DFT results

Compound  Space group  Case  Theory  Remark  Result
trigonal AuCuSn2  P-3m1, #164  -  PET-MAD-S 1.6 (machine-learned potential)  without LO-TO splitting  highest Γ-point phonon frequency 204 cm^-1
monoclinic Ga8Se7S  Cm, #8  sheet, 1 layer  PBE+D3(BJ)  doubtful  E_vac − E_CBM 3.80 eV
AlBAs2  R3m  (11-20) surface, 3.7 Å film  HSE06  -  VBM depth below vacuum 5.97 eV
rhombohedral CdMgAlGa3O8  R3m, #160  -  LDA  doubtful  m_h* (harmonic average over directions) 1.168 m0